DFT results

CsK$_{2}$Sc(PO$_{4}$)$_{2}$ [P$\bar{3}$m1, #164]
functional: DD-r2SCANH with spin-orbit coupling
DD-r2SCANH minimum direct gap minus fundamental gap: 0.17 eV

thorium nitride fluoride (ThNF) [R$\bar{3}$m, #166]
functional: DD-r2SCANH with spin-orbit coupling
DD-r2SCANH minimum direct gap minus fundamental gap: 0.00 eV

AuSeO$_{3}$ [P$\bar{1}$, #2]
functional: DD-r2SCANH with spin-orbit coupling
DD-r2SCANH minimum direct gap minus fundamental gap: 0.15 eV

chalcopyrite silver indium sulfide
functional: DD-r2SCANH with spin-orbit coupling
DD-r2SCANH minimum direct gap minus fundamental gap: 0.00 eV

Sr$_{6}$YGa(BO$_{3}$)$_{6}$ [R$\bar{3}$, #148]
functional: DD-r2SCANH with spin-orbit coupling
DD-r2SCANH minimum direct gap minus fundamental gap: 0.07 eV

calcium metavanadate (CaV$_{2}$O$_{6}$) [C2/m, #12]
functional: DD-r2SCANH
DD-r2SCANH minimum direct gap minus fundamental gap: 0.04 eV

BaZn$_{2}$O$_{3}$ [Immm, #71]
functional: DD-r2SCANH with spin-orbit coupling
DD-r2SCANH minimum direct gap minus fundamental gap: 0.55 eV

LiSr$_{4}$Si$_{4}$N$_{8}$F [P4nc, #104]
functional: DD-r2SCANH with spin-orbit coupling
DD-r2SCANH minimum direct gap minus fundamental gap: 0.00 eV

ZnAl$_{2}$Se$_{2}$S$_{2}$ [C2, #5]
functional: DD-r2SCANH with spin-orbit coupling
DD-r2SCANH minimum direct gap minus fundamental gap: 0.05 eV

cubic pyrochlore scandium pyrogermanate
functional: DD-r2SCANH with spin-orbit coupling
DD-r2SCANH minimum direct gap minus fundamental gap: 0.11 eV

RbCu2VS4 [Ama2]
functional: DD-r2SCANH with spin-orbit coupling
DD-r2SCANH minimum direct gap minus fundamental gap: 0.10 eV

KAgBiCl$_{5}$ [C2/c, #15]
functional: DD-r2SCANH with spin-orbit coupling
DD-r2SCANH minimum direct gap minus fundamental gap: 0.00 eV

NdHfSbO$_{6}$ [P312, #149]
functional: DD-r2SCANH
remark: 4f levels left out
DD-r2SCANH minimum direct gap minus fundamental gap: 0.19 eV

indium(III) selenide (In$_{2}$Se$_{3}$) [P$\bar{3}$m1, #164]
functional: DD-r2SCANH with spin-orbit coupling
DD-r2SCANH minimum direct gap minus fundamental gap: 0.54 eV

bismuthyl nitrate (BiO(NO$_{3}$)) [Aem2, #39]
functional: DD-r2SCANH with spin-orbit coupling
DD-r2SCANH minimum direct gap minus fundamental gap: 0.34 eV

CaY$_{2}$BeO$_{5}$ [P2$_{1}$/c, #14]
functional: DD-r2SCANH with spin-orbit coupling
DD-r2SCANH minimum direct gap minus fundamental gap: 0.00 eV

CsAlO2 [Fd-3m]
functional: DD-r2SCANH with spin-orbit coupling
DD-r2SCANH minimum direct gap minus fundamental gap: 0.00 eV

ZnIn2Te4 [I-4]
functional: DD-r2SCANH with spin-orbit coupling
DD-r2SCANH minimum direct gap minus fundamental gap: 0.00 eV

Ca2Pb3O8 [C2/m]
functional: DD-r2SCANH with spin-orbit coupling
DD-r2SCANH minimum direct gap minus fundamental gap: 0.18 eV

KCu$_{2}$VS$_{4}$ [Ama2, #40]
functional: DD-r2SCANH with spin-orbit coupling
DD-r2SCANH minimum direct gap minus fundamental gap: 0.07 eV

Ge$_{2}$ON$_{2}$ [Cmc2$_{1}$, #36]
functional: DD-r2SCANH with spin-orbit coupling
DD-r2SCANH minimum direct gap minus fundamental gap: 0.13 eV

NaCaLuF$_{6}$ [Imm2, #44]
functional: DD-r2SCANH with spin-orbit coupling
DD-r2SCANH minimum direct gap minus fundamental gap: 0.06 eV

SrLaCl$_{5}$ [C2/c, #15]
functional: DD-r2SCANH with spin-orbit coupling
DD-r2SCANH minimum direct gap minus fundamental gap: 0.02 eV

pyrochlore yttrium pyrogermanate [Fd$\bar{3}$m, #227]
functional: DD-r2SCANH with spin-orbit coupling
DD-r2SCANH minimum direct gap minus fundamental gap: 0.09 eV

clinopyroxene MgGeO3 [C2/c]
functional: DD-r2SCANH with spin-orbit coupling
DD-r2SCANH minimum direct gap minus fundamental gap: 0.13 eV

NaTlO2 [R-3m]
functional: DD-r2SCANH with spin-orbit coupling
DD-r2SCANH minimum direct gap minus fundamental gap: 0.12 eV

Na$_{2}$MgGeO$_{4}$ [Pc, #7]
functional: DD-r2SCANH with spin-orbit coupling
DD-r2SCANH minimum direct gap minus fundamental gap: 0.10 eV

Ba$_{2}$HfTiO$_{6}$ [Fm$\bar{3}$m, #225]
functional: DD-r2SCANH with spin-orbit coupling
DD-r2SCANH minimum direct gap minus fundamental gap: 0.00 eV

Zn5SeS4 [R3m]
functional: DD-r2SCANH with spin-orbit coupling
DD-r2SCANH minimum direct gap minus fundamental gap: 0.00 eV

dolomite-type SrMg(CO$_{3}$)$_{2}$
functional: DD-r2SCANH with spin-orbit coupling
DD-r2SCANH minimum direct gap minus fundamental gap: 0.20 eV

thallium molybdate (Tl$_{2}$MoO$_{4}$) [C2, #5]
functional: DD-r2SCANH with spin-orbit coupling
DD-r2SCANH minimum direct gap minus fundamental gap: 0.20 eV

Zn2SnSiN4 [Pmn21]
functional: DD-r2SCANH with spin-orbit coupling
DD-r2SCANH minimum direct gap minus fundamental gap: 0.00 eV